Computed values

In2SnO5 (Cmcm, orthorhombic), H in an interstitial position, under the most favorable growth conditions for the defect; r2SCAN with HSE06 band edges; E_f(q = +1, EF = E_VBM): -2.30 eV; E_f(q = 0, EF = E_VBM): 0.59 eV